Computed values

AuGeSi (space group Pmm2) by r2SCAN => average Bader volume of Au 28.5 Å^3, average Bader volume of Ge 21.3 Å^3, average Bader volume of Si 18.0 Å^3
Hf3VFe8 (space group R3m) by r2SCAN => average Bader volume of Hf 14.2 Å^3, average Bader volume of V 12.7 Å^3, average Bader volume of Fe 14.2 Å^3
Ir3GaAl2 (space group P4/mmm) by r2SCAN => average Bader volume of Ir 21.1 Å^3, average Bader volume of Ga 9.6 Å^3, average Bader volume of Al 4.2 Å^3
Cu7Ag (space group C2/m) by r2SCAN => average Bader volume of Cu 11.8 Å^3, average Bader volume of Ag 15.2 Å^3
Ca2Rh3Bi4 (space group Fmmm) by r2SCAN => average Bader volume of Ca 15.4 Å^3, average Bader volume of Rh 21.6 Å^3, average Bader volume of Bi 31.2 Å^3
YNi6P4 (space group P-6m2) by r2SCAN => average Bader volume of Y 13.2 Å^3, average Bader volume of Ni 10.5 Å^3, average Bader volume of P 14.5 Å^3
HfFe3Si2 (space group C2/m) by r2SCAN => average Bader volume of Hf 13.7 Å^3, average Bader volume of Fe 12.3 Å^3, average Bader volume of Si 15.2 Å^3
Cs8Au4HBr3 (space group R-3m) by r²SCAN+rVV10 => average Bader volume of Cs 41.1 Å^3, average Bader volume of Au 51.1 Å^3, average Bader volume of H 27.6 Å^3, average Bader volume of Br 47.2 Å^3
Ti2RhZn (space group P4/mmm) by r2SCAN => average Bader volume of Ti 10.6 Å^3, average Bader volume of Rh 21.0 Å^3, average Bader volume of Zn 17.8 Å^3
Ga2BiAs (space group I-42d) by r²SCAN+rVV10 => average Bader volume of Ga 19.6 Å^3, average Bader volume of Bi 37.6 Å^3, average Bader volume of As 29.7 Å^3
RbCoRhCl6 (space group C2) by r²SCAN+U+rVV10 => average Bader volume of Rb 28.3 Å^3, average Bader volume of Co 10.5 Å^3, average Bader volume of Rh 13.2 Å^3, average Bader volume of Cl 28.4 Å^3
SrCoZn11 (space group C2/m) by r2SCAN => average Bader volume of Sr 17.7 Å^3, average Bader volume of Co 14.2 Å^3, average Bader volume of Zn 15.5 Å^3